DFT-r2SCAN run on tin(II) oxide [Cmce, orthorhombic] finished: average electron effective mass = 0.31 m_e
DFT (LDA) run on CdBaAsF [P4/nmm, tetragonal], +2% uniaxial strain along [001] finished: average electron effective mass = 0.24 m_e
WC run on Ca2ZrTiO6 [Amm2] (remark: doubtful: it relaxed to a cell whose proportions differ from the given one's by over 8%) finished: average electron effective mass = 0.74 m_e
DFT-PBE run on ordered Ge1.5Si1.5N4 [Cc, monoclinic] finished: average electron effective mass = 0.37 m_e